| crystal | symmetry | functional | remark | Cs$_{2}$SnGeBr$_{6}$–Cs$_{2}$SnGeCl$_{6}$ mixing energy (P4/mmm endmembers as reference) [meV/atom] |
|---|---|---|---|---|
| orthorhombic ordered CsSn$_{0.5}$Ge$_{0.5}$Br$_{1.5}$Cl$_{1.5}$ | Pmmm, orthorhombic | PBEsol | doubtful: the cell and its end members may not have kept one structure | -3.283 |
| Cs2SnGeBrCl5 | Pmmm | PBEsol | doubtful: the cell and its end members may not have kept one structure | -3.402 |